DFT results

* rhombohedral LaNi3 in R-3m, rhombohedral: DFT-r2SCAN small-sphere absorption in water over the 400–700 nm range 13 μm²/μm³, small-sphere absorption in water over the 700–1350 nm range 3.8 μm²/μm³
* HfTi2Nb2 in P21/m: DFT-r2SCAN small-sphere absorption in water over the 400–700 nm range 14 μm²/μm³, small-sphere absorption in water over the 700–1350 nm range 3.4 μm²/μm³